Task: estimate the PBEsol result for CsCa2O6I [R3].
Answer: volume 16 Å³/atom

Q: What does LDA give for BeZn3S4 [P-43m]?
A: The volume is 17 Å³/atom.